Q: What does r²SCAN ΔSCF on r²SCAN+rVV10 geometries give for a Cl atom (in Cl2HSi; bonded to Si, and to Ti of the surface; one of 2 alike) of reacted SiHCl3 (split into Cl2HSi (on O and Ti) and Cl (on Ti)) on bare anatase TiO2(101) (coverage 0.86 per nm²) (remark: its lab check passed, but had no case like this; other products may be lower)?
A: The BE(Cl 2p3/2) relative to E_vac of the surface prior to adsorption (single-line experimental calibration) is 205.55 eV.

Q: What does PBE0-D3(BJ)//ωB97X-D3(BJ) give for the gas-phase dissociative electron attachment e⁻ + TeCl(OtBu) → TeCl + OtBu⁻ (remark: not checked against measurements)?
A: The reaction threshold energy from thermochemistry at 0 K is 0.55 eV.

Q: What does transition-state theory on r²SCAN+rVV10 give for a single Co adatom on Cu(100) with Ge in a quarter of its top layer (remark: not checked against measurements; the adatom is metastable, as it's lower once it enters or rearranges the surface; the added element's arrangement is assumed)?
A: The adatom hop rate per path along the easy diffusion direction at 25 °C is 8.1 s⁻¹, the adatom hop rate per path along the easy diffusion direction at 100 °C is 1900 s⁻¹, the adatom hop rate per path along the easy diffusion direction at 250 °C is 920000 s⁻¹ and the adatom hop rate per path along the easy diffusion direction at 400 °C is 2.9e+07 s⁻¹.

Q: What does rev-vdW-DF2//r²SCAN+rVV10 give for the reaction C2H5* + H* → C2H6(g) (recombinative desorption) at two bonded surface atoms (Ga-C2H5 and P-H) on otherwise clean GaP(110) surface (1.25 nm² supercell) (remark: not checked against measurements)?
A: The ΔE_rxn (to separated products) is 0.11 eV, the ΔE_r to the adsorbed state, before desorption is -0.15 eV and the energy of desorption of the volatile reaction product is 0.26 eV.

Q: What does GGA-PBEsol give for non-polar orthorhombic (Pbcn) HfO2 with Mg on 3.12% of the cation sites and Mo on 3.12% of the cation sites (stress-free, one quasi-random Hf30MgMoO64 cell) (remark: not checked against measurements)?
A: The relative energy with respect to the ferroelectric Pca2_1 phase is 46.6 meV per formula unit.

Task: estimate the r²SCAN+rVV10 + harmonic transition-state theory on rescaled rev-vdW-DF2 geometries and vibrations result for outward diffusion of H at the TiN(100) surface (1.4 H atoms/nm², from its most stable site 2.15 to 4.3 Å deep to that up to 2.15 Å deep, no tunneling) (remark: not checked against measurements).
Answer: log₁₀(k/s⁻¹) at 200 °C 4.3, log₁₀(k/s⁻¹) at 300 °C 5.8 and log₁₀(k/s⁻¹) at 400 °C 7.0

Q: What does rev-vdW-DF2 give for RuH2(PF3)4 adsorbed on Ru(0001) precovered with 10.1 H per nm² (1.59 nm² cell) (remark: this method missed its lab check on clean surfaces; an adsorbed state may be short-lived; it may split as it lands; the search may have missed a lower arrangement of the layer)?
A: The adsorption energy E_ads (negative = bound) is -0.55 eV.

Q: What does GGA-PBEsol give for anatase TiO2 with 1 Nd for Ti and 1 Ta for Ti in 16 formula units (lowest arrangement found, stress-free, space group P1, the ideal anatase cell's axes a ≤ b, single domain at 0 K and fixed strain) (remark: the same calculation in r2SCAN+rVV10 missed its lab check; functionals disagree over twofold along one direction; functionals disagree on whether it's polar; the cell is polar, so this may be a frozen ferroelectric's response)?
A: The minimum eigenvalue of the total (electronic + ionic) dielectric tensor is 25.5, the intermediate principal static dielectric constant is 44.1 and the maximum static dielectric eigenvalue ε_max is 58.8.

Q: What does r²SCAN molecular dynamics give for one impact of a neutral 50 eV Ar atom on rearranged form of amorphous Al2O3 with F (incident along the normal, on a line that passes 0.41 Å from Al 1.6 Å below the top and 1.94 Å from O 0.8 Å below the top, slab at 0 K, depths below the host's highest atom, negative above it) (remark: one trajectory, not a mean; a learned potential made the glass)?
A: The kinetic energy of the target slab 0.8 fs into the simulation is 0.00 eV, the kinetic energy of the target slab 5 fs into the simulation is 0.00 eV, the kinetic energy of the target slab 9.2 fs into the simulation is 0.01 eV, the kinetic energy of the target slab 13.4 fs into the simulation is 0.10 eV, the kinetic energy of the target slab 18.7 fs into the simulation is 5.77 eV and the kinetic energy of the target slab 19.6 fs into the simulation is 10.42 eV.

Task: estimate the ωB97M-V/C-PCM//B3LYP-D4 result for the aqueous reaction Cl2 + SiH(SiH3)3 → HCl + SiCl(SiH3)3 (undissociated molecules at 1 mol/L in pure water, no explicit solvent) (remark: checked against only a few measurements).
Answer: ΔG_rxn at 25 °C -266.5 kJ/mol

Q: What does HSE06 ΔSCF on r²SCAN geometries give for an In atom (with a share of the trapped electrons; neighbours O at 2.07, 2.07, 2.23 and 2.47 Å; nearest metal In at 2.84 Å; 1.63 Å from the defect) at an O vacancy with one H 2.1 Å away (charge -1; as H on metal; the missing O was bonded to 3 In; the metals nearest to the vacant site are In at 1.6 Å, In at 1.8 Å, In at 2.1 Å, In at 3.6 Å and In at 3.8 Å) in amorphous In2O3 (remark: not checked against measurements; a learned potential made the glass; it may ionize in a larger cell; metals trap two of the electrons, and in HSE06 such forms are almost never as stable as charge +1; without the cell's charged background, about 0.2 eV higher per unit of positive charge)?
A: The ΔE_B(In 3d) with respect to the pristine-film In average is -0.49 eV.

Q: What does r2SCAN meta-GGA give for an O atom (bonded to 3 Ga; 3.13 Å from the defect) at interstitial H (charge -1; as H on metal; nearest metals Ga at 1.6 Å, Ga at 1.9 Å, Ga at 2.6 Å, Ga at 2.9 Å and Ga at 3.0 Å) in indium gallium oxide (amorphous, 1 In per 5 Ga) (remark: not checked against measurements; a learned potential made the glass; usually not the lowest form at this charge; without the cell's charged background, about 0.2 eV higher per unit of positive charge; with the core hole its sign may differ)?
A: The initial-state O 1s core-level binding energy shift relative to the O average in the defect-free film is 0.53 eV and the initial-state O 1s core-level shift (CLS) from the same atom's binding energy in the pristine structure is -0.10 eV.

Q: What does optB88-vdW//rev-vdW-DF2 give for BH₂ on Rh(111) precovered with C5HF6O2 (hfac) at 1.3 per nm² (1.57 nm² cell, hfac: hexafluoroacetylacetonate) (remark: the same calculation in rev-vdW-DF2 missed its lab check on clean surfaces)?
A: The formation energy w.r.t. BH₃(g) + H₂(g) is -2.12 eV.

Q: What does harmonic transition-state theory on rev-vdW-DF2 give for the bond scission step SiH₂Cl₂* → SiHCl₂* + H* on the Co/Si-terminated (100) facet of CoSi at an initial coverage of 8.5 Cl* per nm² (surface cell area 1.17 nm²) (remark: this method missed its lab check on clean surfaces' barriers; the surface itself rearranges; getting through the layer probably has a higher barrier)?
A: The log10(reaction probability per collision from the gas) at 300 °C, site blocking by the layer ignored is -9.1.

Q: What does RPBE//r²SCAN+rVV10 give for the reaction O-GaCl2* + H2O → O-GaCl(OH)* + HCl (co-reactant's ligand exchange; following O-H* + GaCl3 → O-GaCl2* + HCl; the grafted Ga is bonded to one O and two OH of the surface) on hydroxylated β-Ga₂O₃(010) surface (5.8 terminal OH nm⁻², 5.8 bridging OH nm⁻²) (1.37 nm² surface cell) (remark: not checked against measurements)?
A: The precursor-state adsorption energy before reaction (negative = bound) is -0.19 eV, the reaction energy ΔE, separated reactants → separated products is 0.21 eV, the energy of the adsorbed products relative to the separated reactants, before desorption is 0.07 eV and the desorption energy of the volatile product is 0.14 eV.

Task: estimate the r²SCAN molecular dynamics result for a recoiling In atom in InGaAs2 (CuAu-ordered zinc blende structure, bonded to 4 As, 144-atom cell at 0 K, kicked about 3° off [111], 2° from pointing at a bonded neighbour, on a line that passes 0.1 Å from the As atom 2.6 Å ahead, one trajectory after a recoil of 10.9 eV).
Answer: PKA displacement magnitude Δr(t = 7.85 fs) 0.33 Å, PKA displacement magnitude Δr(t = 10.57 fs) 0.44 Å, PKA displacement magnitude Δr(t = 16.37 fs) 0.66 Å, PKA displacement magnitude Δr(t = 23.47 fs) 0.87 Å, PKA displacement magnitude Δr(t = 34.03 fs) 1.02 Å and PKA displacement magnitude Δr(t = 49.33 fs) 1.08 Å

Q: What does RPBE//rev-vdW-DF2 give for the cyclo-CCCHCCH(O)CH adsorption structure on Ir(100) (remark: the same calculation in rev-vdW-DF2 missed its lab check)?
A: The formation energy relative to H₂O(g), CH₄(g) and H₂(g) is 9.99 eV.

Task: estimate the DD-PBE0 on HSE06 geometries result for sulfur substituting for oxygen neighboring tin substituting for hafnium (S_O–Sn_Hf) in monoclinic HfO₂ (charge +1, spin 1/2, on the O site with 3 Hf at a mean 2.08 Å, about C1 symmetry, nucleus: O with 4 Hf at 2.15 to 2.24 Å, 2.84 Å from the atom with the most spin) (remark: this charge is never the stable one).
Answer: isotropic ¹⁷O hyperfine constant A_iso -11.1 MHz, ¹⁷O anisotropic hfi parameter (A∥ − a)/2 -6.34 MHz, ¹⁷O quadrupolar coupling constant C_Q -0.64 MHz and ∫(ρ↑ − ρ↓) dV over the atom's Voronoi cell 0.040 electrons

Q: What does r2SCAN meta-GGA give for the 17 O atoms (those within 4 Å of the defect) at an O vacancy holding two H (charge 0; as two H on metals; the missing O was bonded to 3 In; nearest metals In at 1.9 Å, In at 2.3 Å, In at 2.4 Å, Zn at 3.2 Å and Zn at 3.3 Å) in indium zinc oxide (amorphous, 1 In per 1 Zn) (remark: not checked against measurements; a learned potential made the glass; includes a lasting rearrangement of the glass)?
A: The average initial-state O 1s BE shift vs. the same atoms in the defect-free cell is -0.16 eV.

Q: What does r²SCAN ΔSCF on r²SCAN+rVV10 geometries give for a surface Al atom (bonded to 3 N, and to Cl of the adsorbate; 1.8 Å below the adsorbate-free surface's top heavy atom; one of 2 alike) beside intact adsorbed BCl3 on (0001) surface of AlN with three fluorine atoms for every four outermost aluminum atoms (at a coverage of 1.00/nm²) (remark: its lab check passed, but had no case like this; the slab has an unscreened polarization field; the slab's own field lowers the top's lines by roughly 0.55 eV against the substrate's; a bond of the surface opens)?
A: The XPS chemical shift of Al 2p3/2 from the substrate component is 0.29 eV and the ΔBE_initial(Al 2p3/2) vs. substrate peak is 0.20 eV.

Task: estimate the HSE06-D3(BJ)//r²SCAN+rVV10 result for a neutral Sb atom on N's site in GaN(11-20) surface without adsorbates (1.14 nm² surface cell) (remark: r2SCAN+rVV10 missed its lab check; includes a rearrangement of the surface).
Answer: segregation energy from the fifth to the second atomic layer (negative if favorable) -1.14 eV and energy change on moving the solute from the fifth to the third atomic layer (negative if favourable) -0.48 eV

Q: What does LAK on r²SCAN geometries give for an H atom (neighbours Ga at 1.55 Å (which has 3 O), In at 2.28 Å (5 O); nearest O at 2.30 and 2.33 Å) at interstitial H (charge -1; as H on metal; nearest metals Ga at 1.6 Å, In at 2.3 Å, In at 3.0 Å, Ga at 3.4 Å and In at 3.5 Å) in indium gallium oxide (amorphous, 3 In per 1 Ga) (remark: such values missed their lab check, which had only other elements; a learned potential made the glass; usually not the lowest form at this charge; includes a lasting rearrangement of the glass)?
A: The quadrupolar coupling C_Q(²H) is 0.073 MHz and the quadrupolar asymmetry is 0.27.

Q: What does TASK on r²SCAN+rVV10 geometries give for 2H-MoS₂ (P63/mmc) substitutionally doped with rhenium to 7.7×10²⁰ cm⁻³ (4.17% of the molybdenum sites) (bulk layered structure, periodically repeated neutral impurities, r2SCAN+rVV10 lattice of the pure host, spin-orbit coupling not included) (remark: not checked against measurements)?
A: The VBM energy of the doped crystal relative to the pristine VBM, after alignment at the host cores is -0.037 eV, the remaining spectral weight at the top of the valence band is 99 %, the VBM weight on Re is 2.4 %, the dopant-induced CB edge shift (host-core reference) is -0.048 eV, the spectral weight retained by the conduction band edge is 96 % and the Re contribution to the conduction band minimum is 8.0 %.

Task: estimate the r2SCAN meta-GGA result for sodium substituting for zinc neighboring the lithium interstitial (Na_Zn–Liᵢ) in wurtzite ZnO (in the q = 0 charge state).
Answer: average Bader charge of 2 O atoms 1.7 Å from the defect center -1.34 e, average Bader charge of 2 O atoms 2.8 Å from the defect center -1.31 e, average Bader charge of 4 Zn atoms 2.8 Å from the defect center 1.25 e, average Bader charge of 2 O atoms 2.9 Å from the defect center -1.29 e, Bader charge on a single Zn atom at 3.7 Å from the defect centre 1.25 e and average Bader charge of 2 O atoms 3.7 Å from the defect center -1.28 e

Q: What does rev-vdW-DF2//r²SCAN+rVV10 give for the reaction SiH3* → SiH2* + H* (decomposition of an adsorbed fragment; the group's H moves to a surface Ge atom that is three or more bonds from its site, and its Si atom bonds to a surface Ge atom that is two bonds from its site) at the two atoms of one dimer (Ge-SiH3 and Ge-H) on otherwise adsorbate-free Ge(001)-2×1 at −3.0% in-plane strain (2.41 nm² surface cell) (remark: not checked against measurements)?
A: The reaction energy for forming the product at the most favorable site found is -0.12 eV.

Task: estimate the r²SCAN+rVV10 result for the reaction S-S + NH3 → S-NH2 + H-S of one molecule with one S-S bond in GeS₂ (amorphous) (representative site, S–S bond 2.06 Å, attacked S bound to 1 S and 1 Ge, leaving S bound to 1 S and 1 Ge at 94° to the bond) (remark: a learned potential made the glass; other bonds change too; includes a lasting rearrangement of the glass).
Answer: zero-point energy correction to the pre-reaction complex energy (relative to the free gas and the empty glass) 0.12 eV

Task: estimate the HSE06 on r²SCAN geometries result for an O atom (neighbours Ga at 1.84 Å (which has 2 O), Ga at 1.94 Å (5 O), In at 2.18 Å (6 O); 2.68 Å from the defect) at an O vacancy holding one H (charge 0; as H on metal; the missing O was bonded to 1 In, 1 Ga and 1 Zn; nearest metals Ga at 1.3 Å, Zn at 2.2 Å, In at 2.3 Å, In at 3.1 Å and Ga at 3.5 Å) in amorphous InGaZnO₄ generated with a cooling rate of 270 K/ps (remark: a learned potential made the glass; it may ionize in a larger cell; this form is never the stable one in HSE06).
Answer: site-projected s spin magnetisation (PAW sphere) 0.005 electrons and α minus β p-electron population in the atom's PAW sphere 0.060 electrons

Task: estimate the DD-PBE0 on HSE06 geometries result for vanadium (V, which isn't a vacancy) on C's site in C (Fd-3m) (charge 0, spin 1/2, about D2d symmetry, nucleus: V with 12 C at 1.81 to 2.58 Å, part of the defect and with the most spin) (remark: not checked against measurements).
Answer: C_Q(⁵¹V) -6.17 MHz

Q: What does ωB97X-D3(BJ) give for gaseous VCl3(NiPr2) (name: trichloro(diisopropylamido)vanadium)?
A: The net Hirshfeld charge on the V atom is 0.34 e, the lowest Hirshfeld (stockholder) charge at any one chlorine centre is -0.18 e, the maximum Cl partial atomic charge (Hirshfeld) is -0.14 e, the stockholder charge on the diisopropylamide ligand is 0.16 e, the Hirshfeld spin population ρ_spin(V) is 1.07 and the minimum Hirshfeld spin population on any Cl atom is 0.02.

Task: estimate the PW6B95-D3(BJ)//ωB97X-D3(BJ) result for the gas-phase insertion Si(CH3)3(N(CH3)2) + SiHCl → CH3N(CH3)Si(CH3)2SiHClCH3 (remark: the same calculation in ωB97M-V missed its lab check on activation energies).
Answer: enthalpy of the singlet transition state relative to the separated reactants at 298 K 34.7 kJ/mol

Q: What does detailed balance with unit sticking on r²SCAN+rVV10//rev-vdW-DF2 give for Al(CH₃CH(CH₂)CH₃)3(ads) on RuAl(110) terminated by a mixed Al/Ru layer (remark: the same calculation in rev-vdW-DF2 missed its lab check on binding energies; the slab's lower magnetic state isn't used)?
A: The common logarithm of the desorption rate coefficient k_des in s⁻¹ at 200 °C is -13.0, the common logarithm of the desorption rate coefficient k_des in s⁻¹ at 300 °C is -7.2 and the common logarithm of the desorption rate coefficient k_des in s⁻¹ at 400 °C is -3.2.

Q: What does rev-vdW-DF2 give for the band of the O-H stretch of hydrogen-bonded OH bonded to Si (the higher in wavenumber of 2 such; one mode per cell) at the reacting site before the step O-H* + SiMe3(NMe2) → O-SiMe3* + HNMe2 on α-quartz SiO₂(0001) with 9.7 geminal SiOH/nm² (cell area 1.4 nm²) (remark: such values missed their lab check in r2SCAN+rVV10)?
A: The harmonic vibrational frequency is 3411 1/cm.